| Compound | Symmetry | Theory | Density of states within about 0.4 eV of the Fermi level [states/eV per atom] |
|---|---|---|---|
| CSn5 | P-6m2, no. 187 | r2SCAN+SOC | 0.303 |